Calculations on BAl3P3Sb [Amm2] with M05-2X yield a calculated bandgap of 3.43 eV.

With M06-HF, we obtain for CdHgS2 [P-4m2] (at 8 GPa) a calculated bandgap of 6.01 eV.

With DFT-HSE06, we obtain for tetragonal CsCd4P3 [#123] a calculated bandgap of 1.03 eV.

With TM, we obtain for tetragonal MoVIr2 [#123] (in the unit cell of NbVIr2) a calculated bandgap of 0.00 eV.

With DFT-PBEsol, we obtain for triclinic Mg3BeP2N6 [#1] a calculated bandgap of 4.03 eV.

Calculations on tetragonal LaCu4 [#139] with DFT-HSE06 yield a calculated bandgap of 0.00 eV.

Calculations on cubic NaAgSe [#216] with sX-LDA yield a calculated bandgap of 0.99 eV.

Calculations on rhombohedral ordered AlAs0.2Sb0.8 [#160] (under an applied pressure of 1.5 GPa) with DFT-HSE06 yield a calculated bandgap of 1.17 eV.

With DFT-r2SCAN, we obtain for tetragonal CaMg2Au2 [#139] a calculated bandgap of 0.00 eV.

Calculations on rhombohedral ordered Cd0.6Hg0.4Se [#160] ((10-10) in-plane biaxial strain of -0.5%) with PBEsol+D3(BJ) yield a calculated bandgap of 0.00 eV.

With DD-RSH-CAM+SOC, we obtain for rhombohedral ordered In0.2Ga0.8P0.6As0.4 [#160] (under an applied pressure of 1.5 GPa) a calculated bandgap of 1.65 eV.

Calculations on orthorhombic TiCuB [#63] (-2.25% equibiaxial strain in (001), other strain components zero) with DFT (LDA) yield a calculated bandgap of 0.00 eV.

Calculations on Sc2SiGeSe6 [R3] with GW (G0W0@HSE06) yield a calculated bandgap of 2.51 eV.

Calculations on tetragonal zinc silicon nitride (ZnSiN2) [#122] (+2.4% equibiaxial strain in (001), other strain components zero) with DFT-PBEsol yield a calculated bandgap of 2.89 eV.

Calculations on PdV [Pm-3m] with DFT-r2SCAN yield a calculated bandgap of 0.00 eV.

With DFT-HSE06, we obtain for CuAu-ordered Ga0.5Al0.5N [#115] a calculated bandgap of 4.17 eV.